DFT results

r²SCAN+D3(BJ)+SOC predicts that a Ba4SiGe(10-10) slab in R-3m (9.6 Å film) (remark: doubtful: it includes the strain energy of another functional's geometry) has a γ_surf of 0.5 J/m2.

DFT (PBEsol) predicts that a fluorite-type Sn2Pt(311) slab (5.8 Å film) has a γ_surf of 0.9 J/m2.

DFT (r2SCAN) gives an AuIrTi(100) slab in C2/m (4.4 Å film) a γ_surf of 1.7 J/m2.

hybrid DFT (HSE06) predicts that an In2Ca2Sr2N(110) slab in I41/amd (3.6 Å film) (remark: doubtful: it includes the strain energy of another functional's geometry) has a γ_surf of 0.6 J/m2.

N12 predicts that a KIBr2(11-20) slab in R-3m (7.9 Å film) (remark: doubtful: it includes the strain energy of another functional's geometry) has a γ_surf of 0.0 J/m2.

rev-vdW-DF2 predicts that an Ir2Mg2Si(100) slab in P4/mbm (12.2 Å film) (remark: doubtful: it includes the strain energy of another functional's geometry) has a γ_surf of 2.0 J/m2.

MACE-MPA-0 (machine-learned potential) predicts that a Sn2Cu2La3(100) slab in Immm (8.8 Å film) has a γ_surf of 0.9 J/m2.

optPBE-vdW gives the (101) surface of Rh2In2Sn in P4/mbm (11.4 Å film) (remark: doubtful: it includes the strain energy of another functional's geometry) a γ_surf of 1.0 J/m2.

hybrid DFT (HSE06) predicts that a Bi2La3Se(10-10) slab in P-3m1 (11.7 Å film) (remark: doubtful: it includes the strain energy of another functional's geometry) has a γ_surf of 1.3 J/m2.

DFT (PBEsol) gives a Cu2AgAu2Pd2(001) slab in C2/m (5.9 Å film) a γ_surf of 1.6 J/m2.

hybrid DFT (HSE06) predicts that a Sc3SiN(100) slab in P4/mbm (9.1 Å film) (remark: doubtful: it includes the strain energy of another functional's geometry) has a γ_surf of 1.4 J/m2.

hybrid DFT (HSE06) predicts that an AuPdPtTi(100) slab in I-4m2 (7.9 Å film) (remark: doubtful: it includes the strain energy of another functional's geometry) has a γ_surf of 2.0 J/m2.